{"compound": "hexagonal WVS2Se2", "space_group": "P-6m2", "method": "PBE+D3(BJ)", "lattice constant a [Å]": 3.206, "lattice constant c [Å]": 12.30}